Computed values

We ran DFT-PBEsol on a sheet of ZrSiTe (+3% uniaxial strain along a shortest lattice vector) and found that its uniaxial stress (tension positive) is 4.929 N/m.